First-principles data

Within r²SCAN, the cobalt gold oxide CoAuO2 [No. 166] (temperature: 600, phases: crystal) is found to have a crystal volume V at T = 600 K from ab initio MD of 11.13 Å³/atom.